Calculated properties

Q: What does r²SCAN give for Te solute atom at the Σ3 (111) symmetric tilt grain boundary about [11̄0] in fcc Cu (one solute atom per 0.66 nm²) (remark: not checked against measurements)?
A: The segregation energy to the free surface, referenced to a substitutional solute in bulk Cu, without solute migration to another surface site after cleavage (negative favours segregation) is -2.68 eV.